Simulation summary

TlPCl<sub>3</sub> in P-1, #2; r2SCAN+rVV10 shifted to the HSE06 gap; direct-transition absorption coefficient α(589 nm) 11 per μm
Ca<sub>2</sub>SnSe<sub>3</sub> in Immm, #71; r2SCAN+rVV10 shifted to the HSE06 gap; direct-transition absorption coefficient α(589 nm) 38 per μm